Task: estimate the PBEsol on r2SCAN+rVV10 geometries result for a perovskite (BaZrO$_{3}$)_8 cell with Ga occupying 1 and Nb occupying 1 of the Zr positions (most stable configuration found, fully relaxed, C2/m symmetry, pseudocubic a ≤ b ≤ c) (remark: not checked against measurements; its symmetry isn't settled).
Answer: avg. Nb Born effective charge (BEC, aa component) 7.36 e, ⟨Z*$_{bb}$⟩ of Nb 7.36 e, mean Nb Born charge Z* parallel to the c axis 6.64 e, avg. Ga Born effective charge (BEC, aa component) 3.94 e, ⟨Z*$_{bb}$⟩ of Ga 3.94 e and mean Ga Born charge Z* parallel to the c axis 4.32 e